Computed values

yttrium aluminum nitride (YAlN2) [No. 26]; HSE06; a-axis lattice thermal conductivity at room temperature (BTE, HSE06) 30.91 W/m-K; lattice thermal conductivity along the b axis at room temperature from the Boltzmann transport equation with HSE06 12.16 W/m-K; phonon thermal conductivity along c at room temperature from Boltzmann transport calculations with the HSE06 hybrid functional 22.06 W/m-K; Λ50 at room temperature (phonon BTE, HSE06) 72.6 nm; mean phonon thermal conductivity κph at room temperature for isotopically pure material (Boltzmann transport, HSE06) 21.72 W/m-K; 4-phonon scattering normalised by total scattering for heat-transporting modes at room temperature (phonon Boltzmann equation, HSE06 hybrid DFT) 4.8 %
ZnSe [P63mc]; HSE06; a-axis lattice thermal conductivity at room temperature (BTE, HSE06) 15.69 W/m-K; lattice thermal conductivity along the b axis at room temperature from the Boltzmann transport equation with HSE06 15.69 W/m-K; phonon thermal conductivity along c at room temperature from Boltzmann transport calculations with the HSE06 hybrid functional 12.22 W/m-K; Λ50 at room temperature (phonon BTE, HSE06) 123.0 nm; mean phonon thermal conductivity κph at room temperature for isotopically pure material (Boltzmann transport, HSE06) 15.32 W/m-K; 4-phonon scattering normalised by total scattering for heat-transporting modes at room temperature (phonon Boltzmann equation, HSE06 hybrid DFT) 13.8 %; vs experiment: ZnSe (F-43m): thermal conductivity = 0.19 W/(cm K), or 19 W/(m K) (300 K, lattice part); ZnSe (cubic, F-43m): thermal conductivity = 18 W/(m K) (single crystal)
AgHg2AlS4 [I-42m]; HSE06; a-axis lattice thermal conductivity at room temperature (BTE, HSE06) 0.88 W/m-K; lattice thermal conductivity along the b axis at room temperature from the Boltzmann transport equation with HSE06 0.88 W/m-K; phonon thermal conductivity along c at room temperature from Boltzmann transport calculations with the HSE06 hybrid functional 0.71 W/m-K; Λ50 at room temperature (phonon BTE, HSE06) 46.3 nm; mean phonon thermal conductivity κph at room temperature for isotopically pure material (Boltzmann transport, HSE06) 0.82 W/m-K; 4-phonon scattering normalised by total scattering for heat-transporting modes at room temperature (phonon Boltzmann equation, HSE06 hybrid DFT) 34.0 %
gadolinium tantalum oxide (GdTa3O9) [No. 11]; HSE06 (remark: without scattering by spins); a-axis lattice thermal conductivity at room temperature (BTE, HSE06) 3.86 W/m-K; lattice thermal conductivity along the b axis at room temperature from the Boltzmann transport equation with HSE06 6.75 W/m-K; phonon thermal conductivity along c at room temperature from Boltzmann transport calculations with the HSE06 hybrid functional 3.38 W/m-K; mean phonon thermal conductivity κph at room temperature for isotopically pure material (Boltzmann transport, HSE06) 4.67 W/m-K; lattice thermal conductivity (LTC) along the highest-LTC direction, HSE06-BTE, 300 K 6.75 W/m-K
TiGeO4 [No. 65]; HSE06; a-axis lattice thermal conductivity at room temperature (BTE, HSE06) 14.15 W/m-K; lattice thermal conductivity along the b axis at room temperature from the Boltzmann transport equation with HSE06 16.13 W/m-K; phonon thermal conductivity along c at room temperature from Boltzmann transport calculations with the HSE06 hybrid functional 26.87 W/m-K; Λ50 at room temperature (phonon BTE, HSE06) 25.2 nm; mean phonon thermal conductivity κph at room temperature for isotopically pure material (Boltzmann transport, HSE06) 19.34 W/m-K; 4-phonon scattering normalised by total scattering for heat-transporting modes at room temperature (phonon Boltzmann equation, HSE06 hybrid DFT) 6.8 %
dolomite-type MgSn(BO3)2; HSE06; a-axis lattice thermal conductivity at room temperature (BTE, HSE06) 15.94 W/m-K; lattice thermal conductivity along the b axis at room temperature from the Boltzmann transport equation with HSE06 15.94 W/m-K; phonon thermal conductivity along c at room temperature from Boltzmann transport calculations with the HSE06 hybrid functional 10.73 W/m-K; Λ50 at room temperature (phonon BTE, HSE06) 51.5 nm; mean phonon thermal conductivity κph at room temperature for isotopically pure material (Boltzmann transport, HSE06) 14.85 W/m-K; 4-phonon scattering normalised by total scattering for heat-transporting modes at room temperature (phonon Boltzmann equation, HSE06 hybrid DFT) 3.2 %
Ag2CdZn3Ga2Se8 [P1]; HSE06; a-axis lattice thermal conductivity at room temperature (BTE, HSE06) 2.80 W/m-K; lattice thermal conductivity along the b axis at room temperature from the Boltzmann transport equation with HSE06 2.50 W/m-K; phonon thermal conductivity along c at room temperature from Boltzmann transport calculations with the HSE06 hybrid functional 2.56 W/m-K; Λ50 at room temperature (phonon BTE, HSE06) 137.4 nm; mean phonon thermal conductivity κph at room temperature for isotopically pure material (Boltzmann transport, HSE06) 2.64 W/m-K; 4-phonon scattering normalised by total scattering for heat-transporting modes at room temperature (phonon Boltzmann equation, HSE06 hybrid DFT) 16.9 %
strontium hafnate [No. 62]; HSE06; a-axis lattice thermal conductivity at room temperature (BTE, HSE06) 4.48 W/m-K; lattice thermal conductivity along the b axis at room temperature from the Boltzmann transport equation with HSE06 4.45 W/m-K; phonon thermal conductivity along c at room temperature from Boltzmann transport calculations with the HSE06 hybrid functional 4.33 W/m-K; Λ50 at room temperature (phonon BTE, HSE06) 16.3 nm; mean phonon thermal conductivity κph at room temperature for isotopically pure material (Boltzmann transport, HSE06) 4.44 W/m-K; 4-phonon scattering normalised by total scattering for heat-transporting modes at room temperature (phonon Boltzmann equation, HSE06 hybrid DFT) 10.5 %; vs experiment: thermal conductivity = 5.2 W/(m K) (perovskite, polycrystal, 298 K), thermal conductivity = 4.54 W/(m K) (orthorhombic perovskite, ceramic, 298 K, 91% dense, laser flash)
calcium vanadium oxide (CaVO2) [No. 166]; HSE06 (remark: without scattering by spins); a-axis lattice thermal conductivity at room temperature (BTE, HSE06) 29.78 W/m-K; lattice thermal conductivity along the b axis at room temperature from the Boltzmann transport equation with HSE06 29.78 W/m-K; phonon thermal conductivity along c at room temperature from Boltzmann transport calculations with the HSE06 hybrid functional 23.81 W/m-K; mean phonon thermal conductivity κph at room temperature for isotopically pure material (Boltzmann transport, HSE06) 28.43 W/m-K; lattice thermal conductivity (LTC) along the highest-LTC direction, HSE06-BTE, 300 K 29.78 W/m-K
Li4SrCa2Si2N6 [No. 12]; HSE06; a-axis lattice thermal conductivity at room temperature (BTE, HSE06) 3.96 W/m-K; lattice thermal conductivity along the b axis at room temperature from the Boltzmann transport equation with HSE06 3.58 W/m-K; phonon thermal conductivity along c at room temperature from Boltzmann transport calculations with the HSE06 hybrid functional 3.93 W/m-K; Λ50 at room temperature (phonon BTE, HSE06) 13.2 nm; mean phonon thermal conductivity κph at room temperature for isotopically pure material (Boltzmann transport, HSE06) 3.87 W/m-K; 4-phonon scattering normalised by total scattering for heat-transporting modes at room temperature (phonon Boltzmann equation, HSE06 hybrid DFT) 7.8 %
Na2MgGeO4 [No. 7]; HSE06; a-axis lattice thermal conductivity at room temperature (BTE, HSE06) 7.22 W/m-K; lattice thermal conductivity along the b axis at room temperature from the Boltzmann transport equation with HSE06 6.50 W/m-K; phonon thermal conductivity along c at room temperature from Boltzmann transport calculations with the HSE06 hybrid functional 8.11 W/m-K; Λ50 at room temperature (phonon BTE, HSE06) 54.6 nm; mean phonon thermal conductivity κph at room temperature for isotopically pure material (Boltzmann transport, HSE06) 7.55 W/m-K; 4-phonon scattering normalised by total scattering for heat-transporting modes at room temperature (phonon Boltzmann equation, HSE06 hybrid DFT) 7.0 %
schafarzikite-type NiSb2O4; HSE06 (remark: without scattering by spins); a-axis lattice thermal conductivity at room temperature (BTE, HSE06) 2.59 W/m-K; lattice thermal conductivity along the b axis at room temperature from the Boltzmann transport equation with HSE06 2.59 W/m-K; phonon thermal conductivity along c at room temperature from Boltzmann transport calculations with the HSE06 hybrid functional 4.13 W/m-K; mean phonon thermal conductivity κph at room temperature for isotopically pure material (Boltzmann transport, HSE06) 3.13 W/m-K; lattice thermal conductivity (LTC) along the highest-LTC direction, HSE06-BTE, 300 K 4.13 W/m-K